Simulation summary

WC predicts that tetragonal NiAg8 in No. 139 (shear strain of +6.75% between the [001] and [100] directions) has a N(E) within ~0.2 eV of E_F of 0.349 states/eV per atom. rVV10 gives Ta2Nb3Ti2 in R-3m (on the lattice of Ta2W3Ti2) a N(E) within ~0.2 eV of E_F of 1.684 states/eV per atom. DFT-LDA predicts that rhombohedral Hf3Co4Al in No. 166 has a N(E) within ~0.2 eV of E_F of 0.970 states/eV per atom, a spin polarization near the Fermi level of -10.73 % and a highest spin magnetic moment among all atomic sites of 0.427 μ_B. DFT (PBEsol) predicts that monoclinic Au2CdGeSe3Te in No. 8 has a N(E) within ~0.2 eV of E_F of 0.052 states/eV per atom. r2SCAN meta-GGA gives orthorhombic V3B4 in No. 71 (shear strain of +1.5% between the [001] and [010] directions) a N(E) within ~0.2 eV of E_F of 0.386 states/eV per atom, an energy difference ΔE with respect to the unstrained lattice of 1.415 meV atom⁻¹ and a shearing stress of 3.569 GPa. mBEEF gives monoclinic Al6Te2S in No. 12 (with the lattice vectors of Sc6Te2S) a N(E) within ~0.2 eV of E_F of 0.344 states/eV per atom. DFT-LDA predicts that tetragonal TaIr3 in No. 139 has a N(E) within ~0.2 eV of E_F of 0.551 states/eV per atom. DFT (PBEsol) predicts that tetragonal BaIrSn in No. 129 has a N(E) within ~0.2 eV of E_F of 0.662 states/eV per atom. M11-L predicts that NbAlMo6 in P4/mmm (+1.5% biaxial strain in the (001) plane) has a N(E) within ~0.2 eV of E_F of 0.902 states/eV per atom. r²SCAN+rVV10 gives hexagonal LaPd in No. 194 a N(E) within ~0.2 eV of E_F of 0.664 states/eV per atom and a mean magnitude of the group velocity on the Fermi surface of 4.605 10⁵ m/s. r2SCAN meta-GGA predicts that cubic Cr3Ge in No. 223 (-3% (111) biaxial strain) (remark: doubtful: the average over energy may be far from the value at the Fermi level itself, and can even change the other way) has a N(E) within ~0.2 eV of E_F of 0.689 states/eV per atom. r²SCAN+SOC predicts that TaNb2Si3Ge3 in C2 has a N(E) within ~0.2 eV of E_F of 0.364 states/eV per atom. r²SCAN-L predicts that tetragonal ordered Hf0.5Ti2.5Sn2 in No. 83 (+0.75% (001) biaxial strain) has a N(E) within ~0.2 eV of E_F of 0.912 states/eV per atom. rev-vdW-DF2 predicts that GaBr2 in P-3m1 has a N(E) within ~0.2 eV of E_F of 0.808 states/eV per atom, a mean magnitude of the group velocity on the Fermi surface of 2.980 10⁵ m/s, a Voigt–Reuss–Hill shear modulus of 7.66 GPa, a Hill-averaged Young's modulus of 20.57 GPa, a relative energy E_rel (reference: Cm structure) of 181.4 meV atom⁻¹ and a ν_H of 0.343. WC gives cubic perovskite BaNbO3 (at 2 GPa) a N(E) within ~0.2 eV of E_F of 0.247 states/eV per atom. r2SCAN meta-GGA predicts that monoclinic La2Sc4Sb2S in No. 8 (with the lattice vectors of La2Sc4As2S) has a N(E) within ~0.2 eV of E_F of 0.859 states/eV per atom. r2SCAN meta-GGA gives Zr2InN in P63/mmc (+2.25% shear strain between [0001] and [1-100]) a N(E) within ~0.2 eV of E_F of 0.406 states/eV per atom, an energy difference ΔE with respect to the unstrained lattice of 2.558 meV atom⁻¹ and a shearing stress of 2.091 GPa. DFT (PBEsol) gives tetragonal Mn2FeRh2CoAl2 in No. 115 a N(E) within ~0.2 eV of E_F of 0.734 states/eV per atom, a spin polarization near the Fermi level of 94.50 %, a Voigt–Reuss–Hill shear modulus of 97.28 GPa, a Hill-averaged Young's modulus of 252.2 GPa, an elastic modulus C11 of 368.3 GPa and an elastic modulus C12 of 82.00 GPa. r2SCAN meta-GGA predicts that Mn2AgAl3 in P4/mmm has a N(E) within ~0.2 eV of E_F of 0.373 states/eV per atom, a spin polarization near the Fermi level of -9.77 % and a highest spin magnetic moment among all atomic sites of 3.067 μ_B. LAK gives tetragonal Ir3Al in No. 140 a N(E) within ~0.2 eV of E_F of 0.655 states/eV per atom. TPSS gives Fe4TiSi3 in P4/mmm (-1% biaxial strain in the (001) plane) a N(E) within ~0.2 eV of E_F of 0.202 states/eV per atom. HSE06 hybrid DFT gives tetragonal NbMoGa6 in No. 123 a N(E) within ~0.2 eV of E_F of 0.083 states/eV per atom, a spin polarization near the Fermi level of 27.00 %, a Voigt–Reuss–Hill shear modulus of 92.14 GPa, a Hill-averaged Young's modulus of 227.0 GPa, an elastic modulus C11 of 247.4 GPa and an elastic modulus C12 of 122.4 GPa. DFT (PBEsol) predicts that tetragonal GdMnRuSi2 in No. 119 has a N(E) within ~0.2 eV of E_F of 0.405 states/eV per atom, a spin polarization near the Fermi level of -5.67 % and a highest spin magnetic moment among all atomic sites of 6.812 μ_B. OFR2 predicts that Mg3Sc2Co2 in C2/m has a N(E) within ~0.2 eV of E_F of 0.655 states/eV per atom. DFT (PBEsol) predicts that CrCoCuIn in P4/nmm has a N(E) within ~0.2 eV of E_F of 0.844 states/eV per atom, a spin polarization near the Fermi level of 43.59 % and a highest spin magnetic moment among all atomic sites of 2.472 μ_B. DFT (PBEsol) gives RaNi2Bi2 in I4/mmm a N(E) within ~0.2 eV of E_F of 0.649 states/eV per atom. TASK gives tetragonal NpRh2Ge2 in No. 139 a N(E) within ~0.2 eV of E_F of 0.876 states/eV per atom, a spin polarization near the Fermi level of 59.18 % and a highest spin magnetic moment among all atomic sites of 4.084 μ_B. DFT-LDA predicts that tetragonal BaAgIn6 in No. 123 has a N(E) within ~0.2 eV of E_F of 0.272 states/eV per atom. r2SCAN meta-GGA gives tetragonal Ni3Ga in No. 139 a N(E) within ~0.2 eV of E_F of 1.268 states/eV per atom and a mean magnitude of the group velocity on the Fermi surface of 1.838 10⁵ m/s. HSEsol predicts that tetragonal FeCu7 in No. 139 has a N(E) within ~0.2 eV of E_F of 0.189 states/eV per atom, a spin polarization near the Fermi level of 9.19 % and a highest spin magnetic moment among all atomic sites of 3.419 μ_B. PBEsol+SOC gives cubic MnIrCoGe in No. 216 a N(E) within ~0.2 eV of E_F of 0.291 states/eV per atom, a highest spin magnetic moment among all atomic sites of 3.284 μ_B and a largest single-atom μ_orb (magnitude) of 0.058 μ_B. HSE06 hybrid DFT gives orthorhombic Sc5AsSe4 in No. 71 a N(E) within ~0.2 eV of E_F of 0.435 states/eV per atom.